Simulation summary

Q: What does ωB97M-V/SMD//B3LYP-D4 give for the intermediate in the aqueous cleavage of the Sn-O bond of Sn(OH)3-OSn(OH)2CH3 (a cluster model of a tin-oxo resist) by HCl (3 further explicit waters, etchant at 1 mol/L, its parts already together, a path on which the metal first binds the new group; at this point: with the bond whole and a new group other than water on the metal)?
A: The Wiberg bond order (WBO) of the tin–oxygen bond to the leaving group is 0.39.

Q: What does ωB97M-V/SMD//B3LYP-D4 give for the first transition state in the aqueous cleavage of the Sn-O bond of Sn(OH)-OSnOH (a cluster model of SnO) by H3PO4 (3 further explicit waters, etchant at 1 mol/L, a path on which the metal first binds the new group; at this point: Sn-O forms)?
A: The Wiberg bond order (WBO) of the tin–oxygen bond to the leaving group is 0.48, the IAO charge on the central Sn atom is 1.13 e, the net atomic charge of the leaving O from IAO population analysis is -0.86 e and the Wiberg bond order (WBO) of the forming tin–oxygen bond is 0.10.

Task: estimate the ωB97M-V/SMD//B3LYP-D4 result for Sn(OH)F2-OSn(OH)3 (solvent: water) (before any attack on the bond shown by the dash).
Answer: Wiberg bond order (WBO) of the tin–oxygen bond to the leaving group 0.75, IAO charge on the central Sn atom 2.15 e, net atomic charge of the leaving O from IAO population analysis -1.01 e, energy of the highest occupied molecular orbital -11.677 eV and LUMO energy (may be a diffuse state) -0.953 eV

Q: What does ωB97M-V/SMD//B3LYP-D4 give for intermediate IM2 in the Sn-O bond-breaking reaction of HF2⁻(aq) with the SnO model cluster Sn(OH)-OSnOH (3 further explicit waters, etchant at 1 mol/L, a path on which the metal first binds the new group; at this point: with the bond whole and a new group other than water on the metal)?
A: The Wiberg bond order (WBO) of the tin–oxygen bond to the leaving group is 0.48, the IAO charge on the central Sn atom is 1.13 e and the net atomic charge of the leaving O from IAO population analysis is -0.87 e.

Q: What does ωB97M-V/SMD//B3LYP-D4 give for the intermediate in the aqueous cleavage of the Sn-O bond of Sn(CH3)(OH)2-OSn(OH)2CH3 (a cluster model of a tin-oxo resist) by H3PO4 (3 further explicit waters, etchant at 1 mol/L, a path on which the metal first binds the new group; at this point: with the bond whole and a new group other than water on the metal)?
A: The Wiberg bond order (WBO) of the tin–oxygen bond to the leaving group is 0.41, the IAO charge on the central Sn atom is 1.83 e and the net atomic charge of the leaving O from IAO population analysis is -0.84 e.